{"formula": "Y3CS2", "sg": "No. 164", "xc": "PBEsol", "cell volume per atom [Å³/atom]": 19.0}
{"formula": "Tl4BaI6", "sg": "No. 123", "xc": "r2SCAN+rVV10", "cell volume per atom [Å³/atom]": 39.5}